Simulation summary

Compound & Symmetry & Functional & E_form [eV/atom] \\
\hline
Ti₇Sn₄ & R-3m & MACE-MPA-0 (machine-learned potential) & -0.32 \\
TaAuGa2 & P4/mmm & AM05 & -0.21 \\
CrZrNbN₃ & I4mm & SevenNet-0 (machine-learned potential) & -0.99 \\
Pt₂Li & Fd-3m & DFT (r2SCAN) & -0.46 \\